- Sm3Mg3Ag2In (space group P-62m): GGA-PBE ρ$_{calc}$ 6.22 g/cm³, N(E$_F$) 0.73 per eV per atom
- Sc$_7$Cl$_{12}$ (space group R3, rhombohedral): r²SCAN ρ$_{calc}$ 2.82 g/cm³, formation energy with respect to competing phases 14 meV/atom, cohesive energy 4.40 eV atom⁻¹
- Li$_3$FeN$_2$ (space group Ibam, orthorhombic): r²SCAN ρ$_{calc}$ 3.16 g/cm³, formation energy with respect to competing phases -97 meV/atom, cohesive energy 3.73 eV atom⁻¹
- LiBa$_2$AuP$_2$ (space group P-6m2, hexagonal): r2SCAN+rVV10 ρ$_{calc}$ 5.92 g/cm³, formation energy with respect to competing phases 4 meV/atom, cohesive energy 3.90 eV atom⁻¹
- Na$_2$WCl$_6$ (space group P2$_1$/c, monoclinic): r2SCAN+rVV10 ρ$_{calc}$ 3.51 g/cm³, formation energy with respect to competing phases 10 meV/atom, cohesive energy 3.62 eV atom⁻¹
- Ag$_2$Te (space group P2$_1$/m, monoclinic): GGA-PBE ρ$_{calc}$ 3.62 g/cm³, formation energy with respect to competing phases 85 meV/atom, cohesive energy 2.46 eV atom⁻¹; vs observed: density 8.5 g/cm³ (monoclinic); Ag2Te (P21/c): cohesive energy 2.82 eV per atom (heats of formation)
- Cs$_2$ZrO$_3$ (space group Cmcm, orthorhombic): r²SCAN ρ$_{calc}$ 5.15 g/cm³, formation energy with respect to competing phases -70 meV/atom, cohesive energy 5.26 eV atom⁻¹; vs observed: density 5.2 g/cm³ (orthorhombic, theoretical (X-ray) density)
- LiH$_2$PO$_4$ (space group P1, triclinic): r2SCAN+D4 ρ$_{calc}$ 2.27 g/cm³, formation energy with respect to competing phases 35 meV/atom; vs observed: LiH2PO4 (Pna21): density 2.03 g/cm³
- Sr7Mn2O11 (space group I4/mmm): r2SCAN+U ρ$_{calc}$ 5.24 g/cm³, formation energy with respect to competing phases 30 meV/atom
- LaCu$_2$B$_2$C (space group I4/mmm, tetragonal): r²SCAN ρ$_{calc}$ 6.60 g/cm³, formation energy with respect to competing phases 118 meV/atom, cohesive energy 5.56 eV atom⁻¹, N(E$_F$) 0.33 per eV per atom
- NiF$_3$ (space group R-3, rhombohedral): PBE+U ρ$_{calc}$ 4.10 g/cm³
- Cs$_2$BiAuF$_6$ (space group Fm-3m, cubic): r2SCAN+rVV10 ρ$_{calc}$ 6.36 g/cm³, formation energy with respect to competing phases 183 meV/atom, cohesive energy 3.63 eV atom⁻¹